{"formula": "GaFeY", "sg": "C2/m", "xc": "r2SCAN meta-GGA", "magnon bandwidth W [meV]": 448}
{"formula": "ZnPt6Ru", "sg": "P4/mmm", "xc": "r2SCAN meta-GGA", "magnon bandwidth W [meV]": 777}